CH₃NC(CH₂)NCH₂ on Al/Cu-terminated θ-CuAl₂(101) / r²SCAN+rVV10//rev-vdW-DF2 (remark: the same calculation in rev-vdW-DF2 missed its lab check) / formation energy relative to CH₄(g), NH₃(g) and H₂(g): 4.48 eV
gas-phase metathesis ZrF₄ + Al(N(CH₃)₂)3 → Zr(N(CH₃)₂)F₃ + Al(N(CH₃)₂)2F / ωB97X-D3(BJ) / r(Zr–N) for the bond formed in the first product: 2.00 Å / Mayer bond order between the newly bonded Zr and N atoms in the first product: 0.99 / q_Zr (Hirshfeld, product 1): 0.91 e / newly formed Al–F bond distance in product 2: 1.66 Å / Mayer bond order of the second product's new aluminum–fluorine bond: 1.05 / Al Hirshfeld charge (product 2): 0.64 e
rutile SnO₂, In_Sn, charge +1, spin 1, about C2v symmetry, nucleus: Sn with 6 O at 2.06 to 2.07 Å, 3.73 Å from the atom with the most spin, mean of 2 alike / HSE06 hybrid DFT (remark: the isotropic part lacks core polarization) / isotropic component of the tin-119 hyperfine tensor: 5.62 MHz / anisotropic part (A∥ − a)/2 of the ¹¹⁹Sn hyperfine interaction: -0.24 MHz
amorphous In-Ga-Zn-O (In:Ga:Zn = 1:2:1), O atom (neighbours Ga at 1.91 Å (which has 3 O), In at 2.09 Å (6 O), In at 2.10 Å (6 O); 3.18 Å from the defect) at an O vacancy (charge 0; the missing O was bonded to 1 In and 2 Ga; nearest metals Ga at 1.5 Å, Ga at 1.8 Å, In at 2.9 Å, In at 2.9 Å and Zn at 3.2 Å) / r2SCAN meta-GGA (remark: not checked against measurements; a learned potential made the glass; with the core hole its sign may differ) / O 1s BE shift (initial state only) vs. mean O BE of the defect-free film: -0.10 eV / initial-state O 1s core-level binding energy shift relative to the same atom in the defect-free structure: -0.29 eV
reaction Al(CH2CHCH2)(N(CH3)2)* → Al(N(CH3)2)* + CH2CHCH2* on Al-terminated NiAl(100) / r²SCAN+rVV10//rev-vdW-DF2 (remark: this method puts whole depositions too far uphill) / ΔE_rxn (species adsorbed separately): -0.46 eV
monoclinic HfO₂ in P2₁/c, #14, nearest-neighbor Zr_Hf–C_O pair, charge +3, spin 1/2, on the O site with 3 Hf at a mean 2.08 Å, about C1 symmetry, nucleus: O with 1 C at 1.40 Å and 3 Hf at 2.19 to 2.60 Å, 1.4 Å from the atom with the most spin / r²SCAN on HSE06 geometries (remark: in a test radical the isotropic part was over 25% off the all-electron value) / ¹⁷O A_iso: -19.5 MHz / ¹⁷O anisotropic HFCC A_aniso (A∥ = A_iso + 2A_aniso): -14.7 MHz
OH-terminated bixbyite In₂O₃(111) with a bridging OH density of 3.4 nm⁻², surface In atom (bonded to 5 O, and to O of the adsorbate; 1.4 Å below the adsorbate-free surface's top heavy atom; one of 2 alike) beside reacted HCOOH (split into CHO2 (on In) and H (on O)), 0.56 nm⁻² coverage / HSE06 ΔSCF on r²SCAN+rVV10 geometries (remark: its calibration, in a metal, may not carry over; other products may be lower) / In 3d5/2 BE (vs. E_vac of the adsorbate-free surface, one-point calibration to experiment): 448.53 eV
single GaSe-type AlSe layer on a single HfSe₂ layer in antiparallel orientation and AbC AccA registry, stacking order: bottom → top, anions: uppercase, in-plane lattices: strained to match / rev-vdW-DF2 (remark: not checked against measurements) / E_VBM − E_vac (top side): -5.625 eV / conduction band minimum relative to the top vacuum level: -5.101 eV
amorphous In-Ga-Zn-O (In:Ga:Zn = 2:1:3), O atom (bonded to 1 In and 4 Zn; 3.57 Å from the defect) at interstitial H (charge -1; as H on metal; nearest metals Zn at 1.7 Å, In at 1.8 Å, Zn at 2.7 Å, Zn at 2.8 Å and Zn at 3.0 Å) / r2SCAN meta-GGA (remark: not checked against measurements; a learned potential made the glass; usually not the lowest form at this charge; includes a lasting rearrangement of the glass; without the cell's charged background, about 0.2 eV higher per unit of positive charge; with the core hole its sign may differ) / O 1s BE shift (initial state only) vs. mean O BE of the defect-free film: 0.49 eV / initial-state O 1s core-level binding energy shift relative to the same atom in the defect-free structure: -0.09 eV
monoclinic Ga₂O₃, Mo_Ga, charge 0, spin 3/2, on the Ga site with 6 O at a mean 2.00 Å, about Cs symmetry, nucleus: Ga with 4 O at 1.83 to 1.87 Å, 3.43 Å from the atom with the most spin, mean of 2 alike / PBEsol on HSE06 geometries / e²qQ/h for ⁶⁹Ga: 14.9 MHz / integrated spin magnetization in the atom's Voronoi volume: 0.004 electrons
wurtzite GaN in P6₃mc, #186, nearest-neighbor Nᵢ–Fe_Ga pair, ground-state structure at each charge state q / r2SCAN meta-GGA (remark: not checked against measurements) / relaxation volume ΔV_rel of the -1 charge state, Fermi energy at the valence band edge: 10.0 Å³ / relaxation volume for q = -1, EF at the CBM: 4.2 Å³ / ∂E^f/∂ε_biax, (001) plane, tensile ε > 0, q = -1, EF = VBM: -188 meV/% / strain sensitivity of the defect formation energy under [100] uniaxial tensile stress, signed minimum over orientations (q = -1, Fermi level at VBM): -100 meV/% / max. dE_f/dε over orientations (uniaxial stress ∥ [100], tensile ε > 0, q = -1, EF = E_VBM): -46 meV/%
amorphous gallium-zinc oxide (2:1 Ga:Zn), O atom (bonded to 2 Ga and 1 Zn; 3.03 Å from the defect) at an O vacancy holding one H (charge +1; as H on metal; the missing O was bonded to 2 Ga and 1 Zn; nearest metals Ga at 1.6 Å, Zn at 1.9 Å, Ga at 2.1 Å, Zn at 3.4 Å and Zn at 3.7 Å) / r2SCAN meta-GGA (remark: not checked against measurements; a learned potential made the glass; without the cell's charged background, about 0.2 eV higher per unit of positive charge; with the core hole its sign may differ) / O 1s BE shift (initial state only) vs. mean O BE of the defect-free film: -0.32 eV / initial-state O 1s core-level binding energy shift relative to the same atom in the defect-free structure: -0.28 eV
one Ta atom replacing an Ni atom in the topmost plane of the spin-polarized, ferromagnetic Ni(111) surface / rev-vdW-DF2 (remark: this method missed its lab check on pure metals) / energy to replace one nickel atom with tantalum, using solid tantalum and ferromagnetic solid nickel as reservoirs: -0.75 eV / ΔE_seg (this site minus the equivalent site at 4.0 Å depth): 0.22 eV
Zn_6 supported on single-layer h-BN, minimum-energy configuration found, non-reacted with the surface / GGA-PBEsol (remark: the same calculation in r2SCAN+rVV10 missed its lab check; a larger cell may hold a lower, longer shape) / per-atom dissociation energy of the supported cluster into isolated adatoms: 0.37 eV / detachment energy of one atom to an isolated adatom: 0.45 eV / energy per atom above the bulk-metal reference: 1.16 eV / per-atom atomization energy of the supported cluster, to free atoms and the bare surface: 0.43 eV / E_4 + E_2 − EN (adsorbed clusters, N the total number of atoms): 0.64 eV / E_3 + E_3 − EN (adsorbed clusters, N the total number of atoms): 1.08 eV
the reaction CH3CH2CH3* → CH3CH2CH2* + H* on Al-terminated Ni2Al3(10-11) / r²SCAN+rVV10//rev-vdW-DF2 (remark: not checked against measurements) / ΔE_rxn (species adsorbed separately): -0.49 eV
amorphous indium-zinc oxide (1:1 In:Zn), O atom (bonded to 1 In and 3 Zn; 2.69 Å from the defect) at an O vacancy with one H 2.0 Å away (charge -1; as H on metal; the missing O was bonded to 3 In and 1 Zn; the metals nearest to the vacant site are Zn at 1.5 Å, In at 2.0 Å, In at 2.3 Å, In at 2.8 Å and In at 3.0 Å) / r2SCAN meta-GGA (remark: such values missed their lab check; a learned potential made the glass; it may ionize in a larger cell; metals trap two of the electrons, and in HSE06 such forms are almost never as stable as charge +1) / C_Q(¹⁷O): -0.96 MHz / asymmetry parameter of the nuclear quadrupole interaction: 0.33
amorphous In-Ga oxide (In:Ga = 1:5), Ga atom (bonded to 5 O; to 4 O without the defect; 3.36 Å from the defect) at an O vacancy holding one H (charge +1; as H on metal; the missing O was bonded to 3 Ga; nearest metals Ga at 1.8 Å, Ga at 2.0 Å, Ga at 2.1 Å, Ga at 3.1 Å and Ga at 3.6 Å) / HSE06 on r²SCAN geometries (remark: such values missed their lab check; a learned potential made the glass) / ⁷¹Ga quadrupolar coupling constant C_Q: -22.5 MHz
wurtzite ZnO, nearest-neighbor Ga_Zn–Cu_Zn pair, charge +1, spin 1/2, about C1 symmetry, nucleus: O with 1 Cu at 1.92 Å and 3 Zn at 1.96 to 2.00 Å, 1.92 Å from the atom with the most spin / HSE06 hybrid DFT / oxygen-17 hyperfine interaction tensor eigenvalue closest to zero: -2.95 MHz / intermediate-magnitude principal value of the ¹⁷O hyperfine tensor: -3.66 MHz / ¹⁷O A-tensor eigenvalue of largest magnitude: -31.1 MHz / core-polarization contribution to the ¹⁷O isotropic hyperfine coupling constant: 7.10 MHz
Nb at the Rh(111)/β-Si₃N₄(0001) coincidence interface, one solute per 1.56 nm² of interface, lattice-matched at 25:3 surface cells with a 30° twist, mismatch strain of 2% and 2% taken up by Si₃N₄ / RPBE (remark: not checked against measurements; an idealized interface, with no sites tried inside the Si3N4) / ΔE_seg for the most stable segregation site, bulk Rh substitutional reference (negative = attractive): -0.52 eV
defective anatase TiO₂ (12 f.u. cell, 4 Ti → P, 1 Ti vacancy), most stable of the configurations tested, unstressed, P1 space group / GGA-PBEsol (remark: not checked against measurements; the anatase cell is partly reconstructed) / calculated band-gap energy: 2.62 eV
Pt(acac)2 + NH₂ → Pt(CH₃C(O)CHC(CH₂)O)(acac) + NH₃ in the gas phase, acac: acetylacetonate / ωB97X-D3(BJ) / ΔS_rxn at 298 K and 1 bar: 6.1 J/(mol K) / zero-point vibrational energy contribution to the heat of reaction: 4.9 kJ mol⁻¹
Si(110), with one F on each top Si atom, etch step (*Si)(*SiF)2SiF + F2(g) → (*Si)(*SiF)SiF2 + *SiF2 (F2 breaking the Si-Si chain bond), 1.25 nm² cell / r²SCAN+rVV10 (remark: not checked against measurements) / E_ads of the reactant (negative if bound): -0.15 eV
a-InGaZnO₄, In atom (bonded to 5 O; 3.42 Å from the defect) at an O vacancy with one H 2.2 Å away (charge -1; as H on metal; the missing O was bonded to 1 Ga and 2 Zn; the metals nearest to the vacant site are Zn at 1.6 Å, Ga at 1.7 Å, Zn at 1.7 Å, Zn at 2.7 Å and Zn at 3.3 Å) / HSE06 on r²SCAN geometries (remark: such values missed their lab check, which had only other elements; a learned potential made the glass; it may ionize in a larger cell; metals trap two of the electrons, and in HSE06 such forms are almost never as stable as charge +1) / ¹¹⁵In C_Q: -164 MHz
α-quartz SiO₂, nearest-neighbor Zr_Si–S_O pair, charge -1, spin 1/2, about C1 symmetry, nucleus: Zr with 3 O at 1.97 to 2.00 Å and 1 S at 2.47 Å, part of the defect and with the most spin / HSE06 hybrid DFT (remark: not checked against measurements) / quadrupolar coupling constant of ⁹¹Zr: -48.0 MHz / nuclear quadrupole coupling asymmetry η: 0.75